Computed values

hybrid DFT (HSE06) run on hydrogen interstitial (H_i) in amorphous Ga-Zn oxide with Ga:Zn = 1:2, mean over sites (remark: a learned potential made the glass; not checked against measurements; the RPA puts such levels lower in energy; some of its traps are shallow in r2SCAN, and may ionise in a larger cell) finished: trap depth Ec − Et (-/+) = -0.35 eV, thermodynamic transition level ε(+1/-1) measured downwards from the CBM, after any downhill hop in each charge state = -0.34 eV